Computed values

Within B2GP-PLYP-D3(BJ)//ωB97X-D3(BJ), gaseous GeH3(OMe) (name: methoxygermane) (remark: not checked against measurements) is found to have an ionization energy without geometry relaxation of 10.25 eV and an adiabatic ionization potential of 9.64 eV.
Within r2SCAN meta-GGA, the (01-12) surface of Al2O3 (R-3c) (corundum-type structure, 17.4 Å slab, relaxed in the 1×1 cell, cut between atomic planes 1.35 Å apart, with O outermost on both sides, for the Al atom 1.68 Å below the outermost atom) is found to have an out-of-plane displacement Δz from the bulk site (positive outward) of 0.05 angstrom, a displacement parallel to the surface from the ideal bulk site of 0.02 angstrom, a partial charge from Bader analysis of 2.51 e and a d_min(Al-O) of 1.873 angstrom.
Within PBEsol on r2SCAN geometries, the model's 2 O atoms bonded to three Al and one W in the amorphous Al2O3 in a stack of W(110)/amorphous Al2O3/W(110) with an excess of 6.2 O atoms nm⁻² (remark: atoms' shifts narrowly missed their lab check; one small model of the interface; the stack has a lower, rebuilt form; the shift's zero is unsure by a few tenths of an eV) is found to have a mean oxygen 1s core-level binding-energy shift (initial state) from the average over the amorphous Al2O3 region 3 to 5.5 Å from the metal of 0.27 eV, a minimum O 1s initial-state CLS with respect to the average line position 3–5.5 Å from the metal in a-Al2O3 of 0.26 eV and a maximum initial-state contribution to the O 1s binding-energy shift, measured from the mean line 3 to 5.5 Å into the amorphous Al2O3 from the metal of 0.28 eV.
Ru in fcc Cu (at the Σ5 (001) twist GB) (substituting for Cu, 3.13 solute atoms per nm²) was studied in r2SCAN meta-GGA, where its closest Ru-Cu approach equals 2.63 angstrom, its net atomic charge of the Ru solute from Bader analysis equals -0.14 e and its additional expansion perpendicular to the boundary plane vs. the clean boundary equals 0.03 angstrom.